Calculated properties

formula  symmetry  system  method  result
KGaSb4  Pnma  temperature: 600, carriers: electrons, doping: 19  r2SCAN's bands with HSE06's correction to the gap (with spin-orbit coupling)  computed band gap including spin-orbit coupling 0.69 eV
Ti2CuSi2  C2/m  (31-1) surface  r2SCAN meta-GGA  specific surface energy 1.90 J m-2
Th4AlGe  I422  (103) face  r2SCAN+rVV10  specific surface energy 1.59 J m-2
Cu2InAlO4  P-3m1  -  AMSET without the carriers' screening of phonons (r2SCAN's bands fitted to HSE06's, with spin-orbit coupling)  hole mobility at 600 K (AMSET) 2 cm² V⁻¹ s⁻¹; maximum p-type power factor at 600 K from AMSET 15.2 μW/(cm K²); AMSET-predicted Seebeck coefficient α at nh = 10¹⁹ cm⁻³ and T = 600 K 624 μV/K; p-type zT_max at 600 K for an assumed κ_lat 0.70; hole mobility μh at 600 K along the second-highest-mobility axis (AMSET) 3 cm² V⁻¹ s⁻¹; hole POP scattering rate at 600 K (undoped crystal) 256.4 per ps
NbAs  I4_1md  (103) face  r2SCAN meta-GGA  specific surface energy 1.96 J m-2
V3O2Te4  C2/m  -  r2SCAN meta-GGA  ΔHf -1.12 eV/atom
Cu3Zn4Ga  P-6m2  -  isotropic Eliashberg theory in r2SCAN  r2SCAN superconducting transition temperature from isotropic Eliashberg theory 0.0 K
Tb5Te6  C2/m  -  r2SCAN meta-GGA  intrinsic resistivity at 300 K 42.2 μΩ cm
half-Heusler TiPtGe  F-43m  -  r2SCAN meta-GGA  largest principal value of the r2SCAN BTE lattice thermal conductivity tensor at room temperature 27.06 W/(m K)
LaSnBi  Cmcm  -  DFT (PBEsol)  mean atomic volume 30.0 Å3/atom
TiW7  P4/mmm  (113) face  r2SCAN meta-GGA  specific surface energy 3.68 J m-2
Bi2Se  P-3m1  (10-14) face  r2SCAN+rVV10  vacuum work function 4.04 eV
Al4GeSb2Te  I-42m  temperature: 300  HSE06+D3  lattice part of the thermal conductivity parallel to c at room temperature (Boltzmann transport theory, HSE06 hybrid DFT) 28.84 W/(m K)
PrCrB4  Pbam  -  Boltzmann equation in r2SCAN  ratio of coherence conductivity κc to total lattice thermal conductivity κL at room temperature (BTE with the r2SCAN functional) 0.63 %; ⟨Γ/ω⟩ (phonon BTE, r2SCAN, 300 K) 0.42 %
ordered Mg0.125Cd0.875O  P3m1  -  HSE06 hybrid DFT  mean atomic volume 15.7 Å3/atom
Pd8AuTe2  C2/m  (100) face  r2SCAN meta-GGA  vacuum work function 4.69 eV